Computed values

r²SCAN predicts that Ru3Pd (P-3m1) has a calculated energy band gap of 0.0 eV.
r²SCAN predicts that NbYF<sub>6</sub> (P-1, No. 2) has a calculated energy band gap of 0.4 eV.
r²SCAN gives Cr<sub>3</sub>AlFe<sub>5</sub>Ni<sub>3</sub>O<sub>15</sub>N (Cm, No. 8) a calculated energy band gap of 0.6 eV.
HSE gives Mg<sub>3</sub>Li<sub>5</sub>GeN<sub>5</sub> (P1, No. 1) a calculated energy band gap of 3.5 eV.
r²SCAN+rVV10 predicts that BiLa<sub>2</sub>S<sub>5</sub> (P2<sub>1</sub>/c, No. 14) has a calculated energy band gap of 0.3 eV.
HSE gives TaCuF<sub>6</sub> (I4/m, No. 87) a calculated energy band gap of 2.9 eV.
r²SCAN predicts that Pt<sub>4</sub>Ge<sub>5</sub> (Cmc2<sub>1</sub>, No. 36) has a calculated energy band gap of 0.0 eV.
r²SCAN+rVV10 gives SnZrMgO<sub>4</sub> (P-1, No. 2) a calculated energy band gap of 2.3 eV.
HSE gives RuGdBa<sub>2</sub>O<sub>5</sub>N (I4mm, No. 107) a calculated energy band gap of 1.5 eV.
r²SCAN predicts that Al<sub>3</sub>SrGe<sub>2</sub> (P-3m1, No. 164) has a calculated energy band gap of 0.0 eV.
r²SCAN gives GaCr<sub>2</sub>C (P6<sub>3</sub>/mmc, No. 194) a calculated energy band gap of 0.0 eV. Measurements on it find a band gap of 0 eV (Cr2AlC type, a metal, no gap).
HSE predicts that MnLiAs (P4/nmm, No. 129) has a calculated energy band gap of 1.4 eV.
r²SCAN+rVV10 gives Mg3O2(SeO3) (P-1) a calculated energy band gap of 3.8 eV.
HSE gives GaAgS<sub>2</sub> (I4/mcm, No. 140) a calculated energy band gap of 1.8 eV. As measured, GaAgS2 (chalcopyrite, I-42d) has a band gap of 2.7 eV (298 K).
r²SCAN gives Ir<sub>4</sub>Os<sub>3</sub>Ru<sub>3</sub>Re<sub>2</sub> (Amm2, No. 38) a calculated energy band gap of 0.0 eV.
HSE06 with spin-orbit coupling gives GeSeS<sub>2</sub> (R-3, No. 148) a calculated energy band gap of 2.7 eV.
r²SCAN gives MoZr<sub>3</sub>N<sub>6</sub> (Pmn2<sub>1</sub>, No. 31) a calculated energy band gap of 0.0 eV.
HSE predicts that AuCdS<sub>2</sub> (P-1, No. 2) has a calculated energy band gap of 1.1 eV.
r²SCAN+U predicts that MnAlBO5 (Pnnm) has a calculated energy band gap of 1.8 eV.
r²SCAN gives ZnV<sub>4</sub>Si<sub>3</sub> (R3, No. 146) a calculated energy band gap of 0.0 eV.
r²SCAN predicts that Ir<sub>5</sub>Ni<sub>5</sub>Ba<sub>6</sub>Rb<sub>4</sub>O<sub>30</sub> (R-3m, No. 166) has a calculated energy band gap of 0.0 eV.
HSE predicts that Ge3N4 (P-3m1) has a calculated energy band gap of 3.6 eV.
HSE predicts that Fe<sub>3</sub>CdAg<sub>3</sub>F<sub>14</sub> (R-3m, No. 166) has a calculated energy band gap of 1.7 eV.
HSE gives Mn2SiO6 (Pbcn) a calculated energy band gap of 2.9 eV.
HSE gives Ruddlesden-Popper ZrSr<sub>2</sub>O<sub>4</sub> a calculated energy band gap of 4.7 eV.
HSE gives Zr<sub>4</sub>Y<sub>4</sub>O<sub>5</sub>N<sub>4</sub>I<sub>6</sub> (P-4m2, No. 115) a calculated energy band gap of 2.2 eV.
GW (G0W0 from HSE06) gives WTeO6 (Imma) a calculated energy band gap of 4.6 eV.
HSE predicts that TiHfSrBaO<sub>6</sub> (F-43m, No. 216) has a calculated energy band gap of 4.0 eV.
HSE predicts that BiSbCl<sub>8</sub> (P-1, No. 2) has a calculated energy band gap of 3.0 eV.
r²SCAN predicts that HfGaAuO<sub>3</sub> (P2<sub>1</sub>/c, No. 14) has a calculated energy band gap of 0.3 eV.
HSE gives SiB2CS2 (R-3m) a calculated energy band gap of 2.5 eV.
HSE predicts that Be<sub>3</sub>MgO<sub>4</sub> (Cmc2<sub>1</sub>, No. 36) has a calculated energy band gap of 6.4 eV.